{"formula": "Ag2PbSiS2Se2", "sg": "Fmm2", "xc": "r²SCAN", "electron band mass [m0]": 0.33}
{"formula": "diarsenic pentasulfide", "sg": "Fdd2", "xc": "LDA", "electron band mass [m0]": 0.63}
{"formula": "K4SSe", "sg": "P4/mmm", "xc": "r²SCAN", "electron band mass [m0]": 0.36}
{"formula": "RbNaCdSnS4", "sg": "I-4", "xc": "LDA", "electron band mass [m0]": 0.26}
{"formula": "RbNaMgCl4", "sg": "I4mm", "xc": "r²SCAN", "electron band mass [m0]": 0.43}
{"formula": "Mg4ZnS4Te", "sg": "I-4", "xc": "r²SCAN", "electron band mass [m0]": 0.24}
{"formula": "BaSrI2Cl2", "sg": "R3m", "xc": "LDA", "electron band mass [m0]": 0.32}
{"formula": "MgCd2Zn2Se5", "sg": "I-4m2", "xc": "LDA", "electron band mass [m0]": 0.08}
{"formula": "MgZn4S2Se3", "sg": "R3m", "xc": "PBEsol", "electron band mass [m0]": 0.13}
{"formula": "Rb2TlInTe2", "sg": "Pm", "xc": "LDA", "electron band mass [m0]": 0.60}
{"formula": "Nb2FeNiSn2", "sg": "I-42d", "xc": "r²SCAN", "electron band mass [m0]": 0.82}
{"formula": "CsHTe", "sg": "P21/m", "xc": "SG4", "remark": "doubtful", "electron band mass [m0]": 0.69}
{"formula": "MgZnSe2", "sg": "Pmma", "xc": "MS2", "electron band mass [m0]": 0.15}
{"formula": "In4Al4PAs7", "sg": "R3m", "xc": "PBEsol+D3", "electron band mass [m0]": 0.06}
{"formula": "InGaAl2SbAs3", "sg": "Cm", "xc": "TASK", "electron band mass [m0]": 0.10}
{"formula": "PbZn3Se2Te2", "sg": "Pm", "xc": "BEEF-vdW", "electron band mass [m0]": 0.18}
{"formula": "SnSi5C6", "sg": "Pmm2", "xc": "GLLB-SC", "electron band mass [m0]": 0.30}
{"formula": "CsLi2TeBr", "sg": "I4mm", "xc": "r²SCAN", "electron band mass [m0]": 0.39}
{"formula": "Be2Zn3S4Se", "sg": "I-4m2", "xc": "r²SCAN", "electron band mass [m0]": 0.47}
{"formula": "SnPtO4", "sg": "P2/m", "xc": "MGGAC", "electron band mass [m0]": 0.36}
{"formula": "KNa2P", "sg": "Fm-3m", "xc": "PBEsol", "electron band mass [m0]": 0.12}
{"formula": "HPbSeCl", "sg": "C2/m", "xc": "r²SCAN+rVV10", "electron band mass [m0]": 0.68}
{"formula": "Cs3SO4F", "sg": "P-43m", "xc": "PBEsol", "electron band mass [m0]": 0.45}
{"formula": "Cs5AuO2Te", "sg": "P4/mmm", "xc": "optB88-vdW", "remark": "doubtful", "electron band mass [m0]": 0.60}